DFT results

a search for hops corrected in HSE06 (with a learned potential, which alone relaxed some or all structures) run on Ca2V3O8 in No. 12, ion: O, by: vacancy, directions: 1 (remark: here with no correction for the supercell's size) finished: V_O hopping barrier E_mig for the easiest percolating pathway at the HSE06 level = 0.35 eV